alpha-quartz SiO2 in P3221, vacancy of Si next to interstitial H, net spin 1 μB at charge -2 and 0 μB at charge -3, in a metastable form at charge -2 by r²SCAN (remark: one charge is never the lowest (negative U); an unsure charge correction; such values missed their lab check) => relaxation energy in charge state -2, from the equilibrium geometry of charge state -3 0.80 eV, mean number of phonons emitted (Huang–Rhys factor) on relaxing in charge state -2 from the charge -3 geometry 17, effective phonon frequency ħΩ for charge state -2 in the -2/-3 configuration coordinate diagram 33 meV, relaxation energy in charge state -3, from the equilibrium geometry of charge state -2 1.03 eV, mean number of phonons emitted (Huang–Rhys factor) on relaxing in charge state -3 from the charge -2 geometry 20, effective phonon frequency ħΩ for charge state -3 in the -2/-3 configuration coordinate diagram 41 meV
β-Si3N4(0001) functionalized with NH2 at 6.0/nm² and NH at 6.0/nm², band of the Si-N stretch of NH2 bonded to Si (mixed with the motion of the slab's own bonds; 3 modes per cell) at the reacting site after the step N-H* + Hf(MeCp)2Me(OMe) → N-Hf(MeCp)2(OMe)* + CH4, 1.5 nm² cell by GGA-PBEsol (remark: not checked against measurements; the product may have lower forms) => out-of-plane IR intensity per cell 4.7 km/mol
the gas-phase ligand exchange SiBr3CH3 + Al(CH3)3 → SiBr2(CH3)2 + Al(CH3)2Br by transition-state theory with Eckart tunneling on PBE0-D3(BJ)//ωB97X-D3(BJ) (remark: not checked against measurements) => common logarithm of the high-pressure limiting rate coefficient in cm³ molecule⁻¹ s⁻¹ at 100 °C -26.1, common logarithm of the high-pressure limiting rate coefficient in cm³ molecule⁻¹ s⁻¹ at 200 °C -23.9, common logarithm of the high-pressure limiting rate coefficient in cm³ molecule⁻¹ s⁻¹ at 300 °C -22.4, common logarithm of the high-pressure limiting rate coefficient in cm³ molecule⁻¹ s⁻¹ at 400 °C -21.4
MoO2(acac)2 adsorbed on Mo(321) precovered with 9.0 NH per nm², 1.67 nm² cell, acac: acetylacetonate by RPBE//rev-vdW-DF2 (remark: the same calculation in rev-vdW-DF2 missed its lab check on clean surfaces; the layer rearranges into a higher form than its reference, and a lower one may exist; the search may have missed a lower arrangement of the layer) => E_ads (negative if bound) -0.70 eV
MgZnO2(Pmc21):F_O 6.25%, 2.6×10²¹ cm⁻³, ordered alloy, periodic array of neutral dopants, site beside 2 Mg and 2 Zn, at the undoped r2SCAN lattice, site symmetry m, no spin-orbit coupling by r²SCAN (remark: not checked against measurements; another form is close in energy, and other methods may prefer it) => free-electron count per dopant 1
clean Ta-terminated θ-TaN(0001) surface with an adsorbed Re_6 cluster, lowest heaped or upright form by GGA-PBEsol => smallest Re-Re separation within the cluster 2.40 Å, d_min to surface Ta 2.50 Å, net atomic charge summed over the cluster, Bader method -2.27 e, ms of the cluster (Hirshfeld, net) 0.0 μB, adhesion energy relative to the free cluster frozen in its supported geometry (positive = bound) 21.67 eV
the reaction MoOBr2* → MoOBr* + Br* on Mo/Si-terminated tetragonal MoSi2(110) by optB88-vdW//rev-vdW-DF2 (remark: this method puts whole depositions too far uphill) => ΔE of reaction with adsorbates at infinite separation 0.19 eV
Ru(0001)-(2×2) with 0.25 ML of O in hcp sites, surface Ru atom (bonded to 9 Ru, and to O and C of the adsorbate; 1.2 Å below the adsorbate-free surface's top heavy atom; one of 3 alike) beside intact adsorbed Cr(CO)6, coverage 0.99 per nm² by r2SCAN ΔSCF on r2SCAN+rVV10 geometries (remark: its lab check passed, but had no case like this; at best metastable, as a reacted form is lower) => Ru 3d5/2 core-level binding energy (CLBE, Fermi-level reference, aligned to one measured peak) 279.83 eV, ΔBE(Ru 3d5/2) vs. the substrate peak -0.16 eV, initial-state component of the Ru 3d5/2 binding energy shift with respect to the substrate line -0.15 eV, final-state contribution to the Ru 3d5/2 core-level shift relative to the substrate peak -0.01 eV